First-principles data

Au1 Ga1 S3 (C2/c) was studied in PBE, where its volume equals 21 Å³ per atom.